ferroelectric orthorhombic HfO₂, F-on-O substitution adjacent to a Sc-on-Hf substitution, ground-state configuration in each charge state / DD-r2SCAN (remark: not checked against measurements) / lowest principal elastic dipole moment at charge -2 and EF = Ev (positive sign: defect expands the lattice) -0.3 eV / elastic dipole tensor, middle principal component, q = -2, EF at VBM, positive if the defect expands the lattice 4.4 eV / maximum eigenvalue of the elastic dipole tensor Pij for q = -2 and EF = E_VBM (positive = expansive) 18.4 eV